Simulation summary

Task: estimate the PBE result for CuPt-ordered InAs0.5Sb0.5 (+1.2% shear, axes [1-100] and [11-20]).
Answer: mean nearest-neighbour (NN) spacing 2.728 Å, distance from antimony to the closest atom in its first coordination shell 2.819 Å and longest Sb–X distance (X = first-shell neighbor) 2.872 Å

Q: What does r²SCAN give for Lu8Te in #189 (uniaxial strain ∥ [11-20]: -3%, transverse dimensions constant)?
A: The mean nearest-neighbour (NN) spacing is 3.159 Å, the distance from tellurium to the closest atom in its first coordination shell is 3.046 Å and the longest Te–X distance (X = first-shell neighbor) is 3.688 Å.

Q: What does PBEsol give for Ag3Ni3Sn2 in #38 (ε_biax = -3% in the (001) plane, all other strains zero)?
A: The mean nearest-neighbour (NN) spacing is 2.621 Å, the distance from nickel to the closest atom in its first coordination shell is 2.572 Å and the longest Ni–X distance (X = first-shell neighbor) is 3.043 Å.

Q: What does PBEsol give for an atomically thin sheet of ordered Ti0.5Hf0.5SSe?
A: The mean nearest-neighbour (NN) spacing is 2.501 Å, the thickness t measured between outermost atomic centres is 3.230 Å, the lattice parameter a is 3.467 Å, the unit cell dimension b is 5.986 Å and the ⟨d_NN⟩ (Hf site, 6-fold coordination) is 2.596 Å.

Q: What does PBE give for ordered Sn0.5Ge0.5 in #69 (+1.5% shear, axes [010] and [100])?
A: The mean nearest-neighbour (NN) spacing is 2.729 Å, the distance from germanium to the closest atom in its first coordination shell is 2.598 Å and the longest Ge–X distance (X = first-shell neighbor) is 2.860 Å.

Task: estimate the r²SCAN result for ordered Cd0.5Hg0.5Se0.5Te0.5 in #156 (+6.75% shear, axes [0001] and [11-20]).
Answer: mean nearest-neighbour (NN) spacing 2.710 Å, distance from cadmium to the closest atom in its first coordination shell 2.660 Å and longest Cd–X distance (X = first-shell neighbor) 2.818 Å

Q: What does r²SCAN give for TaNbO5 in P2/m (+2.4% biaxial strain in the (001) plane, other dimensions held)?
A: The mean nearest-neighbour (NN) spacing is 1.858 Å, the distance from oxygen to the closest atom in its first coordination shell is 1.802 Å and the longest O–X distance (X = first-shell neighbor) is 1.934 Å.

Task: estimate the PBE result for ordered In0.5Al0.5N in #156 (+3.6% shear, axes [1-100] and [0001]).
Answer: mean nearest-neighbour (NN) spacing 1.984 Å, distance from aluminum to the closest atom in its first coordination shell 1.880 Å and longest Al–X distance (X = first-shell neighbor) 2.016 Å

Task: estimate the PBE result for Ga2NP in #156 (ε_biax = -4.5% in the (0001) plane, all other strains zero).
Answer: mean nearest-neighbour (NN) spacing 2.040 Å, distance from gallium to the closest atom in its first coordination shell 1.949 Å and longest Ga–X distance (X = first-shell neighbor) 2.333 Å

Q: What does PBE give for TlCl in Fm-3m (+1.5% shear strain between [110] and [001])?
A: The mean nearest-neighbour (NN) spacing is 3.261 Å, the distance from chlorine to the closest atom in its first coordination shell is 3.261 Å and the longest Cl–X distance (X = first-shell neighbor) is 3.261 Å.

Task: estimate the PBEsol result for AgNa3S2 in #72 (ε_biax = +1% in the (001) plane, all other strains zero).
Answer: mean nearest-neighbour (NN) spacing 2.568 Å, distance from sulfur to the closest atom in its first coordination shell 2.365 Å and longest S–X distance (X = first-shell neighbor) 2.365 Å

Q: What does PBEsol give for CrMo2N4Nb in #10 (uniaxial strain ∥ [100]: +2.25%, transverse dimensions constant)?
A: The mean nearest-neighbour (NN) spacing is 2.129 Å, the distance from molybdenum to the closest atom in its first coordination shell is 2.139 Å and the longest Mo–X distance (X = first-shell neighbor) is 2.217 Å.